DFT results

compound & space group & method & electronic density of states at the Fermi level N(EF) [per eV per atom] \\
\hline
HoAuGe (holmium gold germanide) & P6₃mc, #186 & r²SCAN & 0.11 \\
Hf4AuC2Sb & P-6m2 & r²SCAN & 0.56 \\
Sc-Cr-Ru compound Sc₆CrRu₅ & Cmmm, #65 & r²SCAN & 0.51 \\
Ca₂AuSb (calcium gold antimonide) & Amm2, #38 & r2SCAN+rVV10 & 0.31 \\